First-principles data

compound & symmetry & functional & remark & mixing enthalpy with respect to P4/mmm Sr₂HfTiO₆ and P4/mmm Pb₂HfTiO₆ [meV/atom] \\
\hline
SrPbHfTiO₆ & Pmmm, orthorhombic & GGA-PBEsol & doubtful: the cell and its end members may not have kept one structure & -0.750 \\